Calculated properties

- Ba<sub>2</sub>Cu<sub>2</sub>PtO<sub>6</sub> (space group R-3m, rhombohedral): hybrid DFT (HSE06) theoretical smallest direct band-gap energy E<sub>g</sub>,dir 2.19 eV, theoretical E<sub>g</sub> (with SOC) 2.10 eV
- CaInNpCl<sub>6</sub> (space group P-31c, trigonal): r²SCAN+rVV10 theoretical smallest direct band-gap energy E<sub>g</sub>,dir 1.97 eV, theoretical E<sub>g</sub> (with SOC) 1.78 eV